DFT results

At the DFT (PBEsol) level, Re3B (space group Cmcm, #63) (r2SCAN-optimized geometry with lattice parameters a < c < b) shows a product of bulk resistivity and electron mean free path for current along a, with constant mean free path of 7.19 ×10⁻¹⁶ Ω m², a resistivity–mean free path product for transport along b, constant-λ approximation of 15.4 ×10⁻¹⁶ Ω m², a c-axis ρ₀λ figure of merit in the constant-mean-free-path approximation of 8.36 ×10⁻¹⁶ Ω m² and a resistivity times electron mean free path (same λ for all states, from the directional mean of the conductivity) of 9.27 ×10⁻¹⁶ Ω m².
At the optB88-vdW on rev-vdW-DF2 geometries level, an ordered monolayer of the phosphonic acid C10H6F17O3P (R-PO(OH)2 → RPO3H* + H*, R = 1H,1H,2H,2H-perfluorodecyl, H* on a surface anion) on clean monoclinic HfO2(001) (3.79 molecules per square nanometre, with 1 in the computational cell) (remark: this kind of calculation missed its lab check; such changes were mostly too negative; includes a rearrangement of the surface) shows a Φ_coated − Φ_uncoated (step in E_vac at zero band bending) of 0.12 eV.
At the HSE06-D3(BJ)//r2SCAN+rVV10 level, the reaction O-H* + Ru(tmm)(CO)3 → O-Ru(CO)3(tmm·H)* (Ru(tmm)(CO)3 = tricarbonyl(trimethylenemethane)ruthenium) at a full inhibitor layer of butyltrihydroxysilane (bound by Si(nBu)(OH)3 + H* → SiC4H11O2* + H2O; 2.8 per nm²) on amorphous SiO2 with 4.1×10¹⁴ OH/cm² (A = 1.45 nm² per cell) (remark: not checked against measurements; from a constrained structure, not a true saddle; one patch of a glass that a learned potential made; the slab has a lower form; the true top may be higher) shows a transition-state energy referenced to the reactants at infinite separation of 0.11 eV, an ETS − EIS, with the adsorbed state as initial state (IS) of 0.78 eV and a shift of the transition-state energy by the inhibitor, inhibited less uninhibited surface, each at its best site of -0.01 eV.
At the r2SCAN-D4//ωB97X-D3(BJ) level, gaseous Cu(O2CH)2 (name: bis(formato)copper) (remark: not checked against measurements) shows a vertical ionization potential of 9.69 eV and an adiabatic IP of 9.25 eV.
At the DFT (r2SCAN) level, an O atom (bonded to 3 In; 2.55 Å from the defect) at an O vacancy holding one H (charge -1; as H on metal; the missing O was bonded to 4 In; nearest metals Ga at 1.6 Å, In at 2.2 Å, In at 2.3 Å, In at 2.6 Å and In at 3.7 Å) in non-crystalline In-Ga oxide of metal composition In:Ga = 3:1 (remark: not checked against measurements; a learned potential made the glass; it may ionize in a larger cell; metals trap two of the electrons, and in HSE06 such forms are almost never as stable as charge +1; without the cell's charged background, about 0.2 eV higher per unit of positive charge; with the core hole its sign may differ) shows an O 1s BE shift (initial state only) vs. mean O BE of the defect-free film of -0.70 eV and an initial-state oxygen 1s core-electron binding energy minus that of the same atom without the defect of -0.22 eV.
According to rev-vdW-DF2//r2SCAN+rVV10, SiH4 adsorbed on GaAs(110) carrying a single OH on every top-layer Ga and a single H on every top-layer As (associative (non-dissociative) adsorption at 0.74 nm⁻²) (remark: not checked against measurements; the surface is metastable, as it has a lower form) has a ΔE_ads (negative means binding) of -0.21 eV.
At the ωB97X-D3(BJ) level, gaseous SeOBr (name: bromooxoselenium) shows a Hirshfeld atomic charge of Se of 0.36 e, a Hirshfeld atomic charge of O of -0.28 e, a Hirshfeld atomic charge of Br of -0.08 e, a Se Hirshfeld spin population of 0.53, an O Hirshfeld spin population of 0.42 and a Br Hirshfeld spin population of 0.05.
According to hybrid DFT (HSE06), oxygen vacancy with incorporated fluorine near the interface between amorphous HfO2 and the amorphous In2O3 beneath it (d_int = 2.0 Å (in a-HfO2, from interface #1)) (remark: one site in one model) has a net spin moment, q = +1 of 0.00 μB, a d(F–In), shortest bond of the F atom, q = +1 of 2.209 Å and an intrinsic atomic orbital charge, F atom, q = +1 of -0.52 e.
According to r2SCAN + T-matrix and Boltzmann transport, Ti on the Al site (Ti_Al) in aluminum nitride (defect conc. 1E20/cm³, zero charge, 1 unpaired e⁻, directional avg.) (remark: this method missed its lab check; leaves out scattering by the defect's spin or reorientation) has a phonon thermal conductivity at 300 K with the defect's mass mismatch but unchanged force constants of 259 W/m-K and a lattice thermal conductivity at 300 K with defect scattering from force-constant changes only of 191 W/m-K.
According to RPBE at r2SCAN's lattice, the complex formed by a H interstitial and an O vacancy (H_i–V_O) in α-alumina (charge -3, C1 symmetry, local vibrational mode: the highest of 3) has a harmonic wavenumber ν̃ of 1852 cm^-1.
According to rev-vdW-DF2, the cyclic adsorbate cyclo[C(CH2CH2)CH(O)CHCHCHCH] on a Ru(10-15) slab (remark: this method missed its lab check) has a formation energy E_f with respect to gaseous CH4, H2O and H2 of 5.76 eV.
According to scalar-relativistic ωB97M-V, an isolated pair of neutral Ca and Ga atoms (lowest electronic state found, relative to the separate atoms) (remark: not checked against measurements) has a pair potential V(r) at r = 0.2 Å of 11414.1 eV, a pair potential V(r) at r = 0.25 Å of 6959.9 eV, a pair potential V(r) at r = 0.3 Å of 4491.6 eV, a pair potential V(r) at r = 0.35 Å of 3060.7 eV, a pair potential V(r) at r = 0.4 Å of 2186.0 eV and a pair potential V(r) at r = 0.45 Å of 1600.4 eV.